DFT results

* zinc-blende ZnS (F-43m), (110) surface, 7.6 Å film: HSE06+D3(BJ) calculated smallest direct gap 3.723 eV; vs experiment: bulk ZnS (β, F-43m): band gap = 3.6 eV (0 K)
* zinc-blende cadmium sulfide (F-43m), (110) facet, t_film = 8.4 Å: HSE06@PBE calculated smallest direct gap 2.490 eV; vs experiment: bulk CdS (cubic, F-43m): band gap = 2.41 eV